Simulation summary

## L12 TiCo3 in Pm-3m, Pb substituting for Ti, 1 in 8
PBEsol results
remark: doubtful
total magnetization of the cell: 21.03 Bohr magnetons

## Ti4MoN4 in I4/m, (100) surface, 13.2 Å film
r2SCAN results
workfunction: 2.92 eV

## LaPdNiGe₂(100) surface in P4/nmm, #129, 4.2 Å film
optB86b-vdW results
mean density of states in a window of roughly ±0.2 eV centred on EF: 0.797 states/eV per atom

## Y₂PtAl in P4/mmm, #123, neutral Pt on the Al site, 32-atom cell, from the pure elements
SCAN+rVV10 results
remark: doubtful: it includes the strain energy of another functional's geometry
formation energy: -1.75 eV

## In₂Ga₃As₃Sb₂ in Imm2, #44
r2SCAN results
lattice parameter a: 4.243 Å
b-axis length: 21.39 Å
unit-cell parameter c: 6.034 Å
crystallographic density Dx: 5.501 g cm⁻³
average distance from each atom to its closest neighbor: 2.544 Å
shortest interatomic distance: 2.469 Å

## Ag₂CdSiS₄ in Pmn2₁, #31, substitutional Sb on the Si site, 1 in 4
PBEsol+D3 results
remark: doubtful: it includes the strain energy of another functional's geometry
substitutional energy: 2.78 eV

## GaBP₂ in P4̄m2, #115, substitutional Bi on the P site, 1 in 16
SCAN results
remark: doubtful: it includes the strain energy of another functional's geometry
substitutional energy: 2.52 eV

## Au₅Cu in P6̄2m, #189, neutral Cu monovacancy, 36-atom cell
HSEsol results
mean density of states in a window of roughly ±0.4 eV centred on EF: 0.280 states/eV per atom

## TiRuO₃(001) surface in P2₁/m, #11, 13.4 Å film
r2SCAN results
E_vac − E_VBM: 5.47 eV

## Hf₂Zr₅C₇ in R3̄m, #166, neutral Hf monovacancy, 42-atom cell, from the pure elements
PBEsol results
formation energy: 9.78 eV

## KLiS, thin film exposing the (100) face, about 13 Å thick, with Rb for the outermost K
HISS+SOC results
computed minimum direct band gap: 3.660 eV

## AuCu₃Sn₄(101̄0) surface in P3̄m1, #164, 7.2 Å film
r2SCAN results
workfunction: 4.31 eV